Calculated properties

1. AlHF2 on Mo(110): detailed balance with unit sticking on RPBE//rev-vdW-DF2 (remark: the same calculation in rev-vdW-DF2 missed its lab check on binding energies; a bond is so stretched that an adsorbate may be little more than its pieces) log10(k_des/s⁻¹) at 200 °C -3.0, log10(k_des/s⁻¹) at 300 °C 0.4, log10(k_des/s⁻¹) at 400 °C 2.7
2. PH3* on tetragonal MoSi2(110) (Mo/Si termination): detailed balance with unit sticking on optB88-vdW//rev-vdW-DF2 (remark: the same calculation in rev-vdW-DF2 missed its lab check on binding energies) log10(k_des/s⁻¹) at 200 °C 0.3, log10(k_des/s⁻¹) at 300 °C 2.9, log10(k_des/s⁻¹) at 400 °C 4.7
3. H2/RuSi(110) (CsCl-type, Ru/Si-terminated): detailed balance with unit sticking on optB88-vdW//rev-vdW-DF2 (remark: the same calculation in rev-vdW-DF2 missed its lab check on binding energies) log10(k_des/s⁻¹) at 200 °C 12.5, log10(k_des/s⁻¹) at 300 °C 12.8, log10(k_des/s⁻¹) at 400 °C 13.1
4. CH3F on the Co/Si-terminated (100) surface of CoSi: detailed balance with unit sticking on rev-vdW-DF2 (remark: this method missed its lab check on binding energies) log10(k_des/s⁻¹) at 200 °C 11.6, log10(k_des/s⁻¹) at 300 °C 12.1, log10(k_des/s⁻¹) at 400 °C 12.4
5. SiF4 adsorbed on Si-terminated IrSi(011) (axes b < a < c): detailed balance with unit sticking on optB88-vdW//rev-vdW-DF2 (remark: the same calculation in rev-vdW-DF2 missed its lab check on binding energies) log10(k_des/s⁻¹) at 200 °C 12.0, log10(k_des/s⁻¹) at 300 °C 12.4, log10(k_des/s⁻¹) at 400 °C 12.6
6. Al(C2H5)I2 adsorbed on Al/Sc-terminated Al3Sc(111): detailed balance with unit sticking on r²SCAN+rVV10//rev-vdW-DF2 (remark: the same calculation in rev-vdW-DF2 missed its lab check on binding energies; some starts fell apart, so it may be short-lived) log10(k_des/s⁻¹) at 200 °C -7.1, log10(k_des/s⁻¹) at 300 °C -2.8, log10(k_des/s⁻¹) at 400 °C 0.2
7. AlH2(CH2CHCH2) adsorbed on Al/Ni-terminated NiAl(110): detailed balance with unit sticking on RPBE//rev-vdW-DF2 (remark: the same calculation in rev-vdW-DF2 missed its lab check on binding energies) log10(k_des/s⁻¹) at 200 °C 4.7, log10(k_des/s⁻¹) at 300 °C 6.9, log10(k_des/s⁻¹) at 400 °C 8.4
8. CH3CH2I on Pt(111): detailed balance with unit sticking on optB88-vdW//rev-vdW-DF2 (remark: the same calculation in rev-vdW-DF2 missed its lab check on binding energies) log10(k_des/s⁻¹) at 200 °C 4.1, log10(k_des/s⁻¹) at 300 °C 6.2, log10(k_des/s⁻¹) at 400 °C 7.6
9. Al(CH2CHCH2)Cl2 on the Al/Rh-terminated (110) surface of RhAl: detailed balance with unit sticking on r²SCAN+rVV10//rev-vdW-DF2 (remark: the same calculation in rev-vdW-DF2 missed its lab check on binding energies) log10(k_des/s⁻¹) at 200 °C -10.9, log10(k_des/s⁻¹) at 300 °C -5.7, log10(k_des/s⁻¹) at 400 °C -2.1
10. AlH2I adsorbed on Al-terminated RuAl(100): detailed balance with unit sticking on optB88-vdW//rev-vdW-DF2 (remark: the same calculation in rev-vdW-DF2 missed its lab check on binding energies) log10(k_des/s⁻¹) at 200 °C -8.8, log10(k_des/s⁻¹) at 300 °C -4.2, log10(k_des/s⁻¹) at 400 °C -1.0
11. Rh(hfac)(CO)2 adsorbed on Rh(111), hfac: hexafluoroacetylacetonate: detailed balance with unit sticking on r²SCAN+rVV10//rev-vdW-DF2 (remark: the same calculation in rev-vdW-DF2 missed its lab check on binding energies; the slab's lower magnetic state isn't used) log10(k_des/s⁻¹) at 200 °C -25.9, log10(k_des/s⁻¹) at 300 °C -17.9, log10(k_des/s⁻¹) at 400 °C -12.4
12. NiCp2 adsorbed on Ni/Si-terminated NiSi(010) (axes b < a < c): detailed balance with unit sticking on r²SCAN+rVV10//rev-vdW-DF2 (remark: the same calculation in rev-vdW-DF2 missed its lab check on binding energies) log10(k_des/s⁻¹) at 200 °C -2.5, log10(k_des/s⁻¹) at 300 °C 1.2, log10(k_des/s⁻¹) at 400 °C 3.8
13. SiBr3Cl adsorbed on Si-terminated ZrSi2(021) (axes c < a < b): detailed balance with unit sticking on r²SCAN+rVV10//rev-vdW-DF2 (remark: the same calculation in rev-vdW-DF2 missed its lab check on binding energies) log10(k_des/s⁻¹) at 200 °C 12.4, log10(k_des/s⁻¹) at 300 °C 13.1, log10(k_des/s⁻¹) at 400 °C 13.5
14. Ir(C2H4)2Cp adsorbed on Ir(211): detailed balance with unit sticking on rev-vdW-DF2 (remark: this method missed its lab check on binding energies; some starts fell apart, so it may be short-lived) log10(k_des/s⁻¹) at 200 °C -19.5, log10(k_des/s⁻¹) at 300 °C -12.6, log10(k_des/s⁻¹) at 400 °C -7.7
15. HI adsorbed on Al/Co-terminated CoAl(110): detailed balance with unit sticking on r²SCAN+rVV10//rev-vdW-DF2 (remark: the same calculation in rev-vdW-DF2 missed its lab check on binding energies; the slab's lower magnetic state isn't used) log10(k_des/s⁻¹) at 200 °C 7.2, log10(k_des/s⁻¹) at 300 °C 8.4, log10(k_des/s⁻¹) at 400 °C 9.3
16. Ni(tmeda)Cl2 adsorbed on Ni(111), tmeda: tetramethylethylenediamine: detailed balance with unit sticking on optB88-vdW//rev-vdW-DF2 (remark: the same calculation in rev-vdW-DF2 missed its lab check on binding energies; some starts fell apart, so it may be short-lived) log10(k_des/s⁻¹) at 200 °C -7.8, log10(k_des/s⁻¹) at 300 °C -3.6, log10(k_des/s⁻¹) at 400 °C -0.7
17. SiF3I on Si-terminated Mo3Si(110): detailed balance with unit sticking on r²SCAN+rVV10//rev-vdW-DF2 (remark: the same calculation in rev-vdW-DF2 missed its lab check on binding energies) log10(k_des/s⁻¹) at 200 °C 11.1, log10(k_des/s⁻¹) at 300 °C 11.9, log10(k_des/s⁻¹) at 400 °C 12.4
18. HN(CH3)2 adsorbed on Al-terminated θ-CuAl2(001): detailed balance with unit sticking on RPBE//rev-vdW-DF2 (remark: the same calculation in rev-vdW-DF2 missed its lab check on binding energies) log10(k_des/s⁻¹) at 200 °C 12.0, log10(k_des/s⁻¹) at 300 °C 12.8, log10(k_des/s⁻¹) at 400 °C 13.3
19. CH3CCH on Cu(111): detailed balance with unit sticking on r²SCAN+rVV10//rev-vdW-DF2 (remark: the same calculation in rev-vdW-DF2 missed its lab check on binding energies) log10(k_des/s⁻¹) at 200 °C -1.7, log10(k_des/s⁻¹) at 300 °C 1.5, log10(k_des/s⁻¹) at 400 °C 3.7
20. SiI3CH3 adsorbed on Si-terminated C54-TiSi2(111): detailed balance with unit sticking on rev-vdW-DF2 (remark: this method missed its lab check on binding energies) log10(k_des/s⁻¹) at 200 °C 10.7, log10(k_des/s⁻¹) at 300 °C 11.8, log10(k_des/s⁻¹) at 400 °C 12.5
21. SiBr4 on Si-terminated TiSi(210) (b < c < a setting): detailed balance with unit sticking on rev-vdW-DF2 (remark: this method missed its lab check on binding energies) log10(k_des/s⁻¹) at 200 °C 8.8, log10(k_des/s⁻¹) at 300 °C 10.0, log10(k_des/s⁻¹) at 400 °C 10.9
22. Zn(C2H5)F on Ru(0001): detailed balance with unit sticking on rev-vdW-DF2 (remark: this method missed its lab check on binding energies) log10(k_des/s⁻¹) at 200 °C 0.9, log10(k_des/s⁻¹) at 300 °C 3.5, log10(k_des/s⁻¹) at 400 °C 5.3
23. CH3C(CH2)NCCH2 on Si-terminated CoSi2(111): detailed balance with unit sticking on rev-vdW-DF2 (remark: this method missed its lab check on binding energies) log10(k_des/s⁻¹) at 200 °C -5.0, log10(k_des/s⁻¹) at 300 °C -0.8, log10(k_des/s⁻¹) at 400 °C 2.1
24. NHNH adsorbed on Mo/N-terminated β-Mo2N(001): detailed balance with unit sticking on r²SCAN+rVV10//rev-vdW-DF2 (remark: the same calculation in rev-vdW-DF2 missed its lab check on binding energies) log10(k_des/s⁻¹) at 200 °C -22.2, log10(k_des/s⁻¹) at 300 °C -15.2, log10(k_des/s⁻¹) at 400 °C -10.4